Relaxed structures from a DFT study of these cases:
- atomic Cl on the Sc-terminated ScSi(010) surface; axes c < a < b, 1.7 Cl atoms/nm²
- subsurface interstitial Cl under the Sc-terminated ScSi(010) surface; axes c < a < b, 1.7 Cl atoms/nm²
- inward diffusion of Cl at the Sc-terminated ScSi(010) surface; axes c < a < b, 1.7 Cl atoms/nm²
- outward diffusion of Cl at the Sc-terminated ScSi(010) surface; axes c < a < b, 1.7 Cl atoms/nm²
- the transition state for diffusion of Cl into the Sc-terminated ScSi(010) surface; axes c < a < b, 1.7 Cl atoms/nm²

They can include metastable forms, forms that only their symmetry keeps from distorting, and reference structures, such as a clean host or a free molecule. Many lattices were held, and may come from another functional. Learned potentials proposed many of the starting structures, and made any amorphous part.

A slab (1 Cl, 24 Sc and 24 Si atoms), relaxed in rev-vdW-DF2 with the first 16 atoms held:
49
Lattice="7.9506 0 0 -3.9753 7.3165 0 0 0 26.1" pbc="T T F"
Sc 1.988 2.744 5.5
Sc 5.963 2.744 5.5
Sc -1.988 6.402 5.5
Sc 1.988 6.402 5.5
Si 0 0.915 6.062
Si 3.975 0.915 6.062
Si 0 4.573 6.062
Si 3.975 4.573 6.062
Si 0 2.744 7.682
Si 3.975 2.744 7.682
Si 0 6.402 7.682
Si 3.975 6.402 7.682
Sc 1.988 0.915 8.244
Sc 5.963 0.915 8.244
Sc -1.988 4.573 8.244
Sc 1.988 4.573 8.244
Sc 0 2.744 10.429
Sc 3.972 2.743 10.429
Sc -0.002 6.402 10.43
Sc 3.974 6.402 10.43
Si 1.986 0.915 11.002
Si 5.961 0.912 10.997
Si -1.99 4.575 10.997
Si 1.986 4.572 11.001
Si 1.985 2.744 12.614
Si 5.961 2.744 12.596
Si -1.989 6.401 12.618
Si 1.986 6.402 12.617
Sc -0.002 0.912 13.175
Sc 3.973 0.912 13.176
Sc -0.002 4.576 13.175
Sc 3.973 4.576 13.175
Sc 5.959 2.745 15.33
Sc 1.984 2.745 15.384
Sc -1.991 6.421 15.387
Sc 1.984 6.386 15.387
Si -0.01 0.902 15.925
Si 3.978 0.902 15.926
Si -0.01 4.589 15.925
Si 3.978 4.588 15.925
Si -0.066 2.745 17.495
Si 4.033 2.745 17.496
Si -0.004 6.403 17.629
Si 3.971 6.404 17.629
Sc 5.959 0.919 18.015
Sc -1.992 4.571 18.014
Sc 1.983 1.045 18.169
Sc 1.983 4.445 18.168
Cl 1.982 2.744 20.171

A slab (1 Cl, 24 Sc and 24 Si atoms), relaxed in rev-vdW-DF2 with the first 16 atoms held:
49
Lattice="7.9506 0 0 -3.9753 7.3165 0 0 0 26.1" pbc="T T F"
Sc 1.988 2.744 5.5
Sc 5.963 2.744 5.5
Sc -1.988 6.402 5.5
Sc 1.988 6.402 5.5
Si 0 0.915 6.062
Si 3.975 0.915 6.062
Si 0 4.573 6.062
Si 3.975 4.573 6.062
Si 0 2.744 7.682
Si 3.975 2.744 7.682
Si 0 6.402 7.682
Si 3.975 6.402 7.682
Sc 1.988 0.915 8.244
Sc 5.963 0.915 8.244
Sc -1.988 4.573 8.244
Sc 1.988 4.573 8.244
Sc -0.002 2.744 10.43
Sc 3.974 2.744 10.43
Sc -0.002 6.402 10.43
Sc 3.974 6.402 10.43
Si 1.986 0.915 10.999
Si 5.961 0.914 10.999
Si -1.99 4.573 11.001
Si 1.986 4.573 10.999
Si 1.985 2.746 12.61
Si 5.96 2.744 12.612
Si -1.99 6.402 12.612
Si 1.985 6.4 12.61
Sc -0.002 0.915 13.173
Sc 3.973 0.915 13.173
Sc -0.005 4.573 13.186
Sc 3.975 4.573 13.186
Sc 1.984 2.748 15.362
Sc 5.96 2.748 15.375
Sc -1.991 6.401 15.375
Sc 1.984 6.4 15.362
Si -0.004 0.915 15.915
Si 3.972 0.915 15.915
Si -0.005 4.574 15.947
Si 3.974 4.574 15.947
Si 0.009 2.734 17.576
Si 3.96 2.734 17.575
Si 0.009 6.413 17.576
Si 3.959 6.414 17.576
Sc 1.984 0.908 18.024
Sc 5.96 0.922 18.024
Sc 1.985 4.574 18.026
Sc -1.991 4.574 18.206
Cl -1.994 4.577 20.568

A slab (1 Cl, 24 Sc and 24 Si atoms), relaxed in rev-vdW-DF2 with the first 16 atoms held:
49
Lattice="7.9506 0 0 -3.9753 7.3165 0 0 0 26.1" pbc="T T F"
Sc 1.988 2.744 5.5
Sc 5.963 2.744 5.5
Sc -1.988 6.402 5.5
Sc 1.988 6.402 5.5
Si 0 0.915 6.062
Si 3.975 0.915 6.062
Si 0 4.573 6.062
Si 3.975 4.573 6.062
Si 0 2.744 7.682
Si 3.975 2.744 7.682
Si 0 6.402 7.682
Si 3.975 6.402 7.682
Sc 1.988 0.915 8.244
Sc 5.963 0.915 8.244
Sc -1.988 4.573 8.244
Sc 1.988 4.573 8.244
Sc -0.001 2.736 10.424
Sc 3.969 2.748 10.432
Sc -0.001 6.411 10.424
Sc 3.969 6.399 10.432
Si 1.983 0.928 10.986
Si 5.958 0.902 10.986
Si -1.979 4.574 10.988
Si 1.971 4.573 11.025
Si 1.972 2.741 12.642
Si 5.976 2.738 12.562
Si -1.974 6.409 12.562
Si 1.972 6.406 12.641
Sc 0 0.875 13.206
Sc 3.975 0.956 13.206
Sc 0.011 4.574 13.207
Sc 3.958 4.573 13.162
Sc 6.168 2.498 15.247
Sc -1.782 6.65 15.248
Sc 1.763 2.658 15.423
Cl 4.993 4.575 15.432
Sc 1.764 6.49 15.423
Si -0.014 4.574 16.035
Si -0.058 0.678 16.051
Si 3.918 1.154 16.051
Si 3.019 4.573 16.762
Si -0.219 2.696 17.602
Si -0.218 6.452 17.603
Sc -2.25 4.575 17.843
Sc 1.747 0.795 18.141
Sc 5.721 1.039 18.142
Si 3.597 2.74 18.073
Si 3.598 6.412 18.069
Sc 1.331 4.574 18.682

A slab (1 Cl, 24 Sc and 24 Si atoms), relaxed in rev-vdW-DF2 with the first 16 atoms held:
49
Lattice="7.9506 0 0 -3.9753 7.3165 0 0 0 26.1" pbc="T T F"
Sc 1.988 2.744 5.5
Sc 5.963 2.744 5.5
Sc -1.988 6.402 5.5
Sc 1.988 6.402 5.5
Si 0 0.915 6.062
Si 3.975 0.915 6.062
Si 0 4.573 6.062
Si 3.975 4.573 6.062
Si 0 2.744 7.682
Si 3.975 2.744 7.682
Si 0 6.402 7.682
Si 3.975 6.402 7.682
Sc 1.988 0.915 8.244
Sc 5.963 0.915 8.244
Sc -1.988 4.573 8.244
Sc 1.988 4.573 8.244
Sc -0.002 2.742 10.428
Sc 3.974 2.742 10.427
Sc -0.002 6.401 10.43
Sc 3.974 6.4 10.428
Si 1.99 0.914 10.998
Si 5.957 0.914 10.998
Si -1.985 4.57 10.998
Si 1.981 4.57 10.998
Si 1.985 2.742 12.608
Si 5.961 2.742 12.608
Si -1.979 6.401 12.616
Si 1.975 6.4 12.616
Sc -0.002 0.918 13.134
Sc 3.973 4.566 13.131
Sc 3.973 0.901 13.2
Sc -0.002 4.582 13.2
Sc 1.984 2.744 15.393
Sc 5.96 2.744 15.394
Sc -2.017 6.4 15.388
Sc 2.011 6.4 15.388
Si -0.003 1.085 15.766
Si 3.972 4.401 15.76
Si 3.972 0.879 15.983
Si -0.003 4.606 15.984
Si 3.971 2.682 17.642
Si -0.003 2.798 17.64
Cl 3.97 6.395 17.578
Si -0.004 6.403 17.652
Sc 1.857 0.857 18.148
Sc 6.085 0.858 18.147
Sc -2.114 4.625 18.145
Sc 2.106 4.625 18.146
Si 3.969 6.41 19.828

A slab (1 Cl, 24 Sc and 24 Si atoms), relaxed in rev-vdW-DF2 with the first 16 atoms held:
49
Lattice="7.9506 0 0 -3.9753 7.3165 0 0 0 26.1" pbc="T T F"
Sc 1.988 2.744 5.5
Sc 5.963 2.744 5.5
Sc -1.988 6.402 5.5
Sc 1.988 6.402 5.5
Si 0 0.915 6.062
Si 3.975 0.915 6.062
Si 0 4.573 6.062
Si 3.975 4.573 6.062
Si 0 2.744 7.682
Si 3.975 2.744 7.682
Si 0 6.402 7.682
Si 3.975 6.402 7.682
Sc 1.988 0.915 8.244
Sc 5.963 0.915 8.244
Sc -1.988 4.573 8.244
Sc 1.988 4.573 8.244
Sc -0.002 2.742 10.405
Sc -0.001 6.408 10.432
Sc 3.974 6.393 10.432
Sc 3.974 2.742 10.452
Si 1.968 0.898 10.993
Si 5.979 0.898 10.993
Si -1.971 4.586 10.993
Si 1.968 4.585 10.993
Si 1.894 2.742 12.542
Si 6.053 2.742 12.542
Si -1.989 6.4 12.647
Si 1.986 6.4 12.647
Sc 3.973 0.84 13.128
Sc 3.973 4.645 13.127
Sc -0.002 0.917 13.263
Sc -0.002 4.566 13.263
Cl 3.972 2.743 14.58
Sc 1.783 2.741 15.519
Sc 6.16 2.74 15.519
Sc -1.991 6.399 15.486
Sc 1.984 6.399 15.487
Si -0.004 0.841 16.075
Si -0.004 4.64 16.075
Si 3.971 0.761 16.27
Si 3.971 4.721 16.271
Si -0.004 2.74 17.786
Si 3.971 2.74 17.816
Si -0.005 6.346 17.908
Si 3.971 6.451 17.91
Sc 1.983 0.928 18.17
Sc 5.959 0.928 18.169
Sc -1.992 4.553 18.169
Sc 1.983 4.553 18.169

A slab (1 Cl, 24 Sc and 24 Si atoms), relaxed in rev-vdW-DF2 with the first 16 atoms held:
49
Lattice="7.9506 0 0 -3.9753 7.3165 0 0 0 26.1" pbc="T T F"
Sc 1.988 2.744 5.5
Sc 5.963 2.744 5.5
Sc -1.988 6.402 5.5
Sc 1.988 6.402 5.5
Si 0 0.915 6.062
Si 3.975 0.915 6.062
Si 0 4.573 6.062
Si 3.975 4.573 6.062
Si 0 2.744 7.682
Si 3.975 2.744 7.682
Si 0 6.402 7.682
Si 3.975 6.402 7.682
Sc 1.988 0.915 8.244
Sc 5.963 0.915 8.244
Sc -1.988 4.573 8.244
Sc 1.988 4.573 8.244
Sc 0.008 2.756 10.442
Sc 3.962 2.756 10.442
Sc 0.008 6.387 10.442
Sc 3.961 6.387 10.442
Si 1.984 0.869 10.95
Si 5.96 0.957 10.949
Si -1.991 4.571 11.004
Si 1.985 4.571 10.993
Si 1.983 2.613 12.496
Si 1.983 6.53 12.496
Si 5.959 2.687 12.654
Si -1.992 6.455 12.654
Sc -0.181 4.571 13.22
Sc 4.148 4.571 13.219
Sc -0.004 0.913 13.264
Sc 3.971 0.913 13.264
Cl 1.984 4.572 14.218
Sc 5.958 2.757 15.5
Sc -1.993 6.385 15.5
Sc 1.982 2.653 15.621
Sc 1.982 6.489 15.622
Si -0.005 0.912 16.084
Si 3.97 0.913 16.084
Si -0.091 4.571 16.206
Si 4.056 4.571 16.206
Si -0.024 2.727 17.814
Si 3.988 2.727 17.814
Si -0.024 6.415 17.815
Si 3.989 6.414 17.815
Sc 1.982 0.921 18.191
Sc 5.958 0.904 18.191
Sc 1.982 4.571 18.162
Sc -1.993 4.571 18.267

A slab (1 Cl, 24 Sc and 24 Si atoms), relaxed in rev-vdW-DF2 with the first 16 atoms held:
49
Lattice="7.9506 0 0 -3.9753 7.3165 0 0 0 26.1" pbc="T T F"
Sc 1.988 2.744 5.5
Sc 5.963 2.744 5.5
Sc -1.988 6.402 5.5
Sc 1.988 6.402 5.5
Si 0 0.915 6.062
Si 3.975 0.915 6.062
Si 0 4.573 6.062
Si 3.975 4.573 6.062
Si 0 2.744 7.682
Si 3.975 2.744 7.682
Si 0 6.402 7.682
Si 3.975 6.402 7.682
Sc 1.988 0.915 8.244
Sc 5.963 0.915 8.244
Sc -1.988 4.573 8.244
Sc 1.988 4.573 8.244
Sc -0.002 2.737 10.437
Sc 3.973 2.734 10.418
Sc -0.002 6.408 10.437
Sc 3.973 6.411 10.418
Si 1.985 0.914 11.011
Si 5.961 0.914 11.011
Si -1.983 4.573 10.981
Si 1.978 4.573 10.981
Si 1.989 2.745 12.626
Si 5.956 2.745 12.626
Si -1.994 6.399 12.626
Si 1.989 6.399 12.626
Sc 3.972 4.572 13.031
Sc -0.003 0.931 13.195
Sc 3.972 0.897 13.195
Sc -0.003 4.572 13.174
Sc 2.02 2.74 15.406
Sc 5.92 2.739 15.405
Sc -2.031 6.405 15.405
Sc 2.02 6.404 15.406
Cl 3.971 4.572 15.486
Si -0.006 0.895 15.939
Si 3.969 0.932 15.939
Si -0.006 4.572 15.925
Si -0.007 2.703 17.547
Si -0.007 6.441 17.547
Si 3.967 2.681 18.049
Si 3.966 6.463 18.048
Sc 1.98 0.913 18.084
Sc 5.955 0.914 18.083
Sc -1.848 4.572 18.134
Sc 1.832 4.572 18.138
Si 3.968 4.573 19.628

A slab (1 Cl, 24 Sc and 24 Si atoms), relaxed in rev-vdW-DF2 with the first 16 atoms held:
49
Lattice="7.9506 0 0 -3.9753 7.3165 0 0 0 26.1" pbc="T T F"
Sc 1.988 2.744 5.5
Sc 5.963 2.744 5.5
Sc -1.988 6.402 5.5
Sc 1.988 6.402 5.5
Si 0 0.915 6.062
Si 3.975 0.915 6.062
Si 0 4.573 6.062
Si 3.975 4.573 6.062
Si 0 2.744 7.682
Si 3.975 2.744 7.682
Si 0 6.402 7.682
Si 3.975 6.402 7.682
Sc 1.988 0.915 8.244
Sc 5.963 0.915 8.244
Sc -1.988 4.573 8.244
Sc 1.988 4.573 8.244
Sc -0.002 2.747 10.433
Sc 3.974 2.746 10.432
Sc -0.002 6.404 10.432
Sc 3.973 6.403 10.431
Si 1.986 0.918 10.997
Si 5.96 0.918 10.997
Si -1.986 4.574 10.997
Si 1.982 4.574 10.998
Si 1.981 2.746 12.617
Si 5.965 2.746 12.616
Si -1.987 6.404 12.606
Si 1.983 6.404 12.606
Sc -0.002 0.912 13.183
Sc 3.973 0.923 13.182
Sc -0.002 4.587 13.213
Sc 3.972 4.565 13.159
Sc 1.981 2.742 15.374
Sc 5.966 2.747 15.373
Sc -1.96 6.394 15.35
Sc 1.953 6.397 15.35
Si 3.971 4.501 15.872
Si 3.974 0.935 15.968
Si -0.002 1.009 15.962
Si 0.001 4.538 16.036
Si 3.966 6.377 17.245
Si 3.953 2.711 17.621
Si 0 6.466 17.592
Sc 1.791 0.856 18.131
Sc 6.172 0.902 18.155
Sc -2.022 4.643 18.181
Sc 2.012 4.67 18.163
Cl -0.226 2.949 19.288
Si 3.978 6.321 19.522

A slab (1 Cl, 24 Sc and 24 Si atoms), relaxed in rev-vdW-DF2 with the first 16 atoms held:
49
Lattice="7.9506 0 0 -3.9753 7.3165 0 0 0 26.1" pbc="T T F"
Sc 1.988 2.744 5.5
Sc 5.963 2.744 5.5
Sc -1.988 6.402 5.5
Sc 1.988 6.402 5.5
Si 0 0.915 6.062
Si 3.975 0.915 6.062
Si 0 4.573 6.062
Si 3.975 4.573 6.062
Si 0 2.744 7.682
Si 3.975 2.744 7.682
Si 0 6.402 7.682
Si 3.975 6.402 7.682
Sc 1.988 0.915 8.244
Sc 5.963 0.915 8.244
Sc -1.988 4.573 8.244
Sc 1.988 4.573 8.244
Sc -0.002 2.718 10.419
Sc 3.973 2.728 10.444
Sc -0.002 6.417 10.412
Sc 3.974 6.41 10.441
Si 1.985 0.914 11.022
Si 5.961 0.914 11.022
Si -2.016 4.566 10.974
Si 2.012 4.566 10.973
Si 1.991 2.736 12.643
Si 5.955 2.735 12.644
Si -1.997 6.401 12.624
Si 1.993 6.402 12.624
Sc -0.002 4.577 12.913
Sc -0.002 0.882 13.249
Sc 3.973 0.93 13.227
Sc 3.972 4.575 13.216
Cl -0.005 4.447 15.243
Sc -1.967 6.381 15.417
Sc 1.957 6.381 15.417
Sc 1.936 2.75 15.472
Sc 6.004 2.75 15.472
Si 3.97 0.957 15.988
Si 3.97 4.559 16.045
Si -0.006 0.916 16.104
Si -0.006 6.331 17.372
Si 3.97 2.812 17.736
Si 3.97 6.375 17.68
Si -0.005 2.651 17.878
Sc 2.096 0.823 18.252
Sc 5.844 0.823 18.252
Sc -1.894 4.665 18.334
Sc 1.883 4.666 18.334
Si -0.006 6.501 19.67

A slab (1 Cl, 24 Sc and 24 Si atoms), relaxed in rev-vdW-DF2 with the first 16 atoms held:
49
Lattice="7.9506 0 0 -3.9753 7.3165 0 0 0 26.1" pbc="T T F"
Sc 1.988 2.744 5.5
Sc 5.963 2.744 5.5
Sc -1.988 6.402 5.5
Sc 1.988 6.402 5.5
Si 0 0.915 6.062
Si 3.975 0.915 6.062
Si 0 4.573 6.062
Si 3.975 4.573 6.062
Si 0 2.744 7.682
Si 3.975 2.744 7.682
Si 0 6.402 7.682
Si 3.975 6.402 7.682
Sc 1.988 0.915 8.244
Sc 5.963 0.915 8.244
Sc -1.988 4.573 8.244
Sc 1.988 4.573 8.244
Sc -0.002 2.747 10.433
Sc 3.974 2.746 10.431
Sc -0.002 6.404 10.432
Sc 3.974 6.404 10.432
Si 1.987 0.918 10.997
Si 5.96 0.918 10.997
Si -1.986 4.574 10.997
Si 1.982 4.575 10.997
Si 1.981 2.746 12.616
Si 5.965 2.746 12.616
Si -1.987 6.405 12.607
Si 1.983 6.404 12.607
Sc -0.002 0.912 13.182
Sc 3.973 0.925 13.182
Sc -0.002 4.585 13.211
Sc 3.973 4.565 13.161
Sc 1.978 2.744 15.374
Sc 5.966 2.744 15.374
Sc -1.96 6.395 15.351
Sc 1.955 6.396 15.351
Si 3.972 4.5 15.87
Si 3.972 0.936 15.968
Si -0.004 1.002 15.96
Si -0.003 4.541 16.03
Si 3.972 6.369 17.248
Si 3.97 2.713 17.625
Si -0.002 6.47 17.585
Sc 1.779 0.875 18.139
Sc 6.168 0.882 18.141
Sc -2.006 4.65 18.173
Sc 2 4.652 18.173
Cl -0.023 2.963 19.271
Si 3.972 6.31 19.525
